A substitutional rhenium impurity at the germanium site in alpha-germanium telluride in R3m, No. 160 was studied in HSE06 hybrid DFT, where its nearest-neighbour Re–Te distance, charge state -1 equals 2.64 Å and its Re dopant offset from the lattice site at q = -1 equals 0.17 Å.